First-principles data

formula  case  theory  length of the new Hf-As bond in the product [Å]  length of the new Cl-In bond in the product [Å]
unpassivated InAs(110) surface  reaction HfCl4 → HfCl3* + Cl* (dissociative adsorption), surface cell area 1.57 nm²  r²SCAN+rVV10  2.57  2.39